According to vdW-DF3-opt1, V4MoAl (P4/mmm) has a volume of 14 Å³/atom.

At the r2SCAN level, Sc2In2AlN5 (No. 166) (at p = 3 GPa) shows a volume of 11 Å³/atom.

According to LDA, AuGaTe2 (No. 122) (+2.4% uniaxial strain parallel to [110]) has a volume of 29 Å³/atom.

At the r2SCAN level, Y3ZrO (No. 221) shows a volume of 23 Å³/atom.